| crystal | space group | theory | magnetic moment [μB/atom] |
|---|---|---|---|
| iridium pentafluoride (IrF5) | C2/c, no. 15 | r²SCAN+rVV10 | 0.00 |
| CrVO3 | P-1 | r²SCAN+U | 0.00 |
| LaCo4Ga6 | P-6m2 | r2SCAN | 0.00 |
| LaMn5P3 | Cmcm, no. 63 | r2SCAN | 0.00 |
| Li4PdIrO6 | C2 | r2SCAN | 0.08 |
| CrIr9Nb2 | P4/mmm, no. 123 | r2SCAN | 0.13 |
| MgNa2NpSe4 | P2/m, no. 10 | r2SCAN | 0.00 |
| IMnO2 | R-3m, no. 166 | r²SCAN+U | 0.00 |
| K4Y3US8 | R-3m | r²SCAN+rVV10 | 0.00 |
| MoSnV4 | P4/mmm, no. 123 | r2SCAN | 0.00 |
| Ga2TaV3 | C2/m, no. 12 | r2SCAN | 0.00 |
| CCo4Fe2Zn2 | I4/mmm, no. 139 | r2SCAN | 1.12 |
| Br6LiNi2 | C2/m, no. 12 | r²SCAN+U+rVV10 | 0.34 |
| AmBr6Cs2K | Fm-3m, no. 225 | r²SCAN+rVV10 | 0.60 |
| MnNi5Rh4 | C2/m, no. 12 | r2SCAN | 1.07 |
| NiPNO5 | Pmn21 | r²SCAN+U+rVV10 | 0.00 |
| F3Fe2O | Cm, no. 8 | r²SCAN+U | 0.00 |
| NbTi2Zn6 | P6/mmm, no. 191 | r2SCAN | 0.00 |
| FeRuSnTi | F-43m, no. 216 | r2SCAN | 0.00 |
| Eu3GdO16V4 | C222, no. 21 | r2SCAN | 0.46 |
| MnPd3Pt3 | R-3, no. 148 | r2SCAN | 0.00 |
| AgF5Mn | C2/c, no. 15 | r²SCAN+U | 0.43 |
| Br8Cu2SnTl | P-1, no. 2 | r²SCAN+rVV10 | 0.00 |
| AuLa4Pt | P21/m, no. 11 | r2SCAN | 0.00 |
| AgCo4NiS8 | F-43m, no. 216 | r2SCAN | 0.00 |
| FeLi4NbO12Te2 | P1, no. 1 | r²SCAN+U | 0.00 |
| GaMgSc2 | P4/mmm, no. 123 | r2SCAN | 0.00 |
| Cu5FeCl12 | P-1 | r²SCAN+U+rVV10 | 0.00 |
| LaNa2O6Pu | P21/c, no. 14 | r2SCAN | 0.00 |
| CoGaTa | P-62m, no. 189 | r2SCAN | 0.33 |
| La3NiPt | C2/m, no. 12 | r2SCAN | 0.09 |
| Mn2MoTi3 | P4/mmm, no. 123 | r2SCAN | 0.00 |